Computed values

formula	symmetry	method	result
Cu$_2$FrRbTe$_2$	Cm	r2SCAN+rVV10	distance between nearest copper atoms 2.51 Å; nearest-neighbour Cu–Te distance 2.57 Å; nearest-neighbour Rb–Cu distance 3.36 Å; nearest-neighbour Fr–Cu distance 3.37 Å
C$_6$H$_{14}$N$_8$O$_4$S$_2$	C2/c	r2SCAN+rVV10	nearest-neighbour H–N distance 1.02 Å; nearest-neighbour C–O distance 1.25 Å; nearest-neighbour C–N distance 1.31 Å; nearest-neighbour C–S distance 1.69 Å
NiSnY	P$\bar{6}$2m	r²SCAN	nearest-neighbour Ni–Sn distance 2.70 Å; nearest-neighbour Y–Ni distance 2.95 Å
TlU(AsO4)2	P-3m1	r2SCAN+U	nearest-neighbour As–O distance 1.63 Å; nearest-neighbour U–O distance 2.13 Å; nearest-neighbour Tl–O distance 3.17 Å
Ba3ZnGa	Cmcm	r2SCAN+rVV10	nearest-neighbour Ba–Ga distance 3.41 Å; nearest-neighbour Ba–Zn distance 3.42 Å
BiMoO4Cl	C2/m	r²SCAN	nearest-neighbour Mo–O distance 1.74 Å; nearest-neighbour Bi–O distance 2.23 Å; nearest-neighbour Bi–Cl distance 2.63 Å
Mg$_6$Pt$_2$Sn	Immm	r²SCAN	nearest-neighbour Mg–Pt distance 2.62 Å; nearest-neighbour Pt–Sn distance 2.68 Å; nearest-neighbour Mg–Sn distance 3.04 Å
Ni$_2$Pt	Immm	r²SCAN	distance between nearest nickel atoms 2.55 Å; nearest-neighbour Ni–Pt distance 2.56 Å